Computed values

At the DFT-r2SCAN level, tetragonal ordered Fe3Ge0.5Si0.5 (P4/mmm) shows a largest local moment of 2.71 Bohr magnetons, a saturation magnetic polarisation Js of 1.78 T, an absolute spin polarisation at the Fermi level of 38 % and a FM stabilisation energy against the most favourable competing order of 49 meV per magnetic atom.
At the DFT-r2SCAN level, LaTaReO6 (P-4n2) shows a largest local moment of 1.14 Bohr magnetons, a saturation magnetic polarisation Js of 0.00 T and a FM stabilisation energy against the most favourable competing order of -224 meV per magnetic atom.
At the DFT-r2SCAN level, TcMn2Fe (Pmmm) shows a largest local moment of 3.55 Bohr magnetons, a saturation magnetic polarisation Js of 0.63 T and an absolute spin polarisation at the Fermi level of 26 %.
According to DFT-r2SCAN, cubic manganese tin boride (Mn22SnB6) (Fm-3m) has a largest local moment of 3.63 Bohr magnetons, a saturation magnetic polarisation Js of 0.13 T, an absolute spin polarisation at the Fermi level of 20 % and a FM stabilisation energy against the most favourable competing order of -211 meV per magnetic atom.
At the DFT-r2SCAN level, orthorhombic barium hafnium telluride (BaHfTe2) (Cmcm) (remark: the magnetic order is undecided) shows a largest local moment of 0.14 Bohr magnetons, a saturation magnetic polarisation Js of 0.02 T and an absolute spin polarisation at the Fermi level of 43 %.
According to r2SCAN+U, CeTm2O4 (C2/m) (remark: 4f moments left out) has a largest local moment of 0.91 Bohr magnetons, a saturation magnetic polarisation Js of 0.00 T and a FM stabilisation energy against the most favourable competing order of -2.7 meV per magnetic atom.
At the r2SCAN+U level, NiFe2O4 (I212121) shows a largest local moment of 3.97 Bohr magnetons, a saturation magnetic polarisation Js of 0.32 T and a FM stabilisation energy against the most favourable competing order of -185 meV per magnetic atom. In the lab, NiFe2O4 (inverse spinel, Fd-3m) shows an ordered moment of 4.86 μB (for Fe, tetrahedral A site, neutron diffraction). In the lab, NiFe2O4 (trevorite, Fd-3m) shows a saturation magnetisation of 0.339 T.
At the DFT-r2SCAN level, monoclinic Co-Ni compound Co8Ni3 (C2/m) shows a largest local moment of 2.01 Bohr magnetons, a saturation magnetic polarisation Js of 1.66 T, an absolute spin polarisation at the Fermi level of 66 % and a FM stabilisation energy against the most favourable competing order of 68 meV per magnetic atom.
According to r2SCAN+rVV10, OsSb2O7 (Cc) has a largest local moment of 0.53 Bohr magnetons, a saturation magnetic polarisation Js of 0.00 T, an absolute spin polarisation at the Fermi level of 0.00 % and a FM stabilisation energy against the most favourable competing order of -32 meV per magnetic atom.
According to DFT-r2SCAN, monoclinic Cs2Cm2O5 (P2/m) (remark: the magnetic order is undecided) has a largest local moment of 6.15 Bohr magnetons, a saturation magnetic polarisation Js of 0.88 T, an absolute spin polarisation at the Fermi level of 95 % and a FM stabilisation energy against the most favourable competing order of 0.0 meV per magnetic atom.
According to DFT-r2SCAN, CaNi (R-3m) (remark: the magnetic order is undecided) has a largest local moment of 0.17 Bohr magnetons, a saturation magnetic polarisation Js of 0.03 T, an absolute spin polarisation at the Fermi level of 29 % and a FM stabilisation energy against the most favourable competing order of -0.1 meV per magnetic atom.
At the DFT-r2SCAN level, trigonal gallium iridium oxide (Ga2IrO6) (P312) shows a largest local moment of 0.96 Bohr magnetons, a saturation magnetic polarisation Js of 0.00 T and a FM stabilisation energy against the most favourable competing order of -125.6 meV per magnetic atom.
At the DFT-HSE06 level, monoclinic calcium tin technetium oxide (Ca2SnTcO6) (P21/c) shows a largest local moment of 1.69 Bohr magnetons, a saturation magnetic polarisation Js of 0.00 T and a FM stabilisation energy against the most favourable competing order of -119 meV per magnetic atom.
At the DFT-r2SCAN level, orthorhombic zirconium iron germanide (ZrFe5Ge) (Cmcm) shows a largest local moment of 2.91 Bohr magnetons, a saturation magnetic polarisation Js of 1.09 T, an absolute spin polarisation at the Fermi level of 18 % and a FM stabilisation energy against the most favourable competing order of -12 meV per magnetic atom.
According to r2SCAN+rVV10, ZnMn2SiS5 (I4/mmm) has a largest local moment of 4.43 Bohr magnetons, a saturation magnetic polarisation Js of 0.00 T and a FM stabilisation energy against the most favourable competing order of -64 meV per magnetic atom.
At the r2SCAN+U+rVV10 level, monoclinic GeO7W2 (P21) shows a largest local moment of 0.89 Bohr magnetons and a saturation magnetic polarisation Js of 0.00 T.